r2SCAN predicts that La3Co4Ge4 (I-43m) has a net spin moment of 0.0 μB per atom.
r2SCAN+U+rVV10 gives CsCuFe2Cl8 (C2/m) a net spin moment of 0.0 μB per atom.
r2SCAN+U predicts that Cu1 La2 O6 Pt1 (P2_1/c, no. 14) has a net spin moment of 0.1 μB per atom.
r2SCAN+U+rVV10 predicts that Cl8 Fe2 Mn1 Rb1 (C2/m, no. 12) has a net spin moment of 0.3 μB per atom.